AgAuPd6 (P4/mmm, #123), constrained to the Pd6AuCu lattice; DFT (PBEsol) (remark: doubtful); average DOS within approximately ±0.2 eV of the Fermi level: 0.997 states/eV per atom
B19 PdTi; HSE06 hybrid DFT; average DOS within approximately ±0.2 eV of the Fermi level: 0.782 states/eV per atom; average vF: 3.858 10⁵ m/s
Lu3PBi2 (P-3m1, #164); DFT-LDA; average DOS within approximately ±0.2 eV of the Fermi level: 0.228 states/eV per atom
CuO (P42/mmc, #131), +4.5% shear deformation between [001] and [100]; r2SCAN meta-GGA; average DOS within approximately ±0.2 eV of the Fermi level: 0.539 states/eV per atom; average vF: 3.047 10⁵ m/s; strain energy per atom: 0.530 meV/atom; tangential stress: 0.409 GPa
CoFeMoGe (F-43m, #216); DFT-LDA; average DOS within approximately ±0.2 eV of the Fermi level: 1.159 states/eV per atom; average vF: 1.948 10⁵ m/s; DOS spin polarization near EF: -14.76 %; maximum spin magnetic moment on a single atom: 1.046 Bohr magnetons
Cu4Pd2Ti (C2/m, #12); BEEF-vdW; average DOS within approximately ±0.2 eV of the Fermi level: 0.438 states/eV per atom
Cd2Ni3Cu3 (Pmmm, #47); r2SCAN meta-GGA; average DOS within approximately ±0.2 eV of the Fermi level: 0.486 states/eV per atom; polycrystalline shear modulus in the Voigt-Reuss-Hill approximation: 57.03 GPa; Young's modulus (Voigt–Reuss–Hill average): 151.8 GPa; ν_VRH: 0.330; longitudinal wave speed cL in a polycrystal: 4.869 km s⁻¹; isotropic aggregate VS: 2.450 km s⁻¹
La4Ag5Au (Amm2); HSE06 hybrid DFT; average DOS within approximately ±0.2 eV of the Fermi level: 0.685 states/eV per atom
ordered W0.375Mo0.625 (Imm2, #44); DFT (PBEsol); average DOS within approximately ±0.2 eV of the Fermi level: 0.547 states/eV per atom; polycrystalline shear modulus in the Voigt-Reuss-Hill approximation: 138.5 GPa; Young's modulus (Voigt–Reuss–Hill average): 359.5 GPa; ν_VRH: 0.298; longitudinal wave speed cL in a polycrystal: 5.896 km s⁻¹; isotropic aggregate VS: 3.163 km s⁻¹
Ti3SbO2 (P-3m1, #164), under 3 GPa; r2SCAN meta-GGA; average DOS within approximately ±0.2 eV of the Fermi level: 0.778 states/eV per atom
Ga2NiMg6 (P-62m, #189); MS1 (remark: doubtful); average DOS within approximately ±0.2 eV of the Fermi level: 0.356 states/eV per atom
CoGeNi2Si4 (Pmm2, #25); r2SCAN meta-GGA (remark: doubtful: the average over energy may be far from the value at the Fermi level itself, and can even change the other way); average DOS within approximately ±0.2 eV of the Fermi level: 0.406 states/eV per atom